Computed values

PET-OMAD-S (machine-learned potential) gives BaSr2TiWO8 [R3m] a volume per atom of 16 Å3/atom.